formula, symmetry, functional, lattice parameter a [Å], b [Å], lattice parameter c [Å]
YPt₂Ge₂, #67, GGA-PBEsol, 5.892, 5.921, 10.37